First-principles data

r²SCAN+rVV10 gives the reaction AlMe2(OiPr) → AlMe(OiPr)* + Me* (dissociative adsorption) on clean Ru(0001) (1.01 nm² cell) (remark: not checked against measurements) a ΔE_rxn from the separated reactants to the product of -2.88 eV and a reaction energy at the most stable site found, from separated reactants to product of -3.17 eV.